Simulation summary

crystal, space group, system, measured, theory, remark, result
SiP2O7, P6_3/m, -, -, DFT (r2SCAN), -, Fröhlich coupling α of the electrons 1.86; binding of the electrons' large polaron 208.6 meV; mass of the electrons' large polaron 0.748 mₑ; Fröhlich coupling α of the holes 4.03; binding of the holes' large polaron 465.0 meV; mass of the holes' large polaron 8.638 mₑ
Ca2AgSi2, C2/m, -, -, DFT (r2SCAN), -, surface energy of the lowest termination of the easiest face 0.68 J/m²; work function of the lowest termination of the easiest face 2.73 eV
LaBiSe, P4/nmm, -, -, r2SCAN+rVV10, -, formation energy -1.68 eV per atom
Cu2PS4, I-4, -, -, DFT (r2SCAN), -, largest atomic moment 0.19 μB; magnetisation 0.07 T; size of the spin polarisation at Fermi level 53 %; lead of parallel spins over the best other order 7 meV per magnetic atom
kyawthuite (BiSbO4), -, "neutral vacancy on the bismuth sublattice (VBi), Bi-rich", -, DFT (r2SCAN), -, formation energy 7.38 eV
LaSc7In8Se16, C2/m, (010) surface, -, DFT (r2SCAN), perhaps lowered by a distortion, surface energy 0.37 J/m²
Ru3Ir5 (114) surface, I-4m2, -, -, DFT (r2SCAN), -, adsorption energy of O by r2SCAN -0.03 eV; adsorption energy of CO by r2SCAN -2.16 eV; adsorption energy of O less that of CO by r2SCAN 2.133 eV
NaScP2S6, Fdd2, -, -, hybrid DFT (HSE06), -, magnetic moment 0.00 μB per atom
LiScSi2O6, C2/c, -, bulk modulus = 111 GPa (clinopyroxene HT-C2/c), DFT (r2SCAN), -, bulk modulus 112 GPa
Cs2Au3Bi5, Ibam, -, -, r2SCAN+rVV10, -, volume 31.6 Å³ per atom
Tm2(CN2)3, C2/m, -, -, DFT (r2SCAN), -, volume 12.2 Å³ per atom
Tm3N2, P-3m1, -, -, r2SCAN+D4, -, exfoliation energy 166.2 meV/Å²; exfoliation energy without the dispersion term 155.22 meV/Å²
Ba2ZnN2, I4/mmm, -, -, hybrid DFT (HSE06), -, magnetic moment 0.00 μB per atom
ScSbS3, Pnma, -, -, DD-r2SCANH with spin-orbit coupling, -, excess of the least direct gap over the band gap by DD-r2SCANH 0.08 eV
Sr4Ag3In, Pmm2, -, -, DFT (r2SCAN), -, density 5.00 g/cm³; energy above competing phases 27 meV/atom; cohesive energy 2.60 eV/atom; states at Fermi level 0.69 per eV per atom
SrMg16Al12 (310) surface, I-43m, -, -, DFT (r2SCAN), -, work function 3.58 eV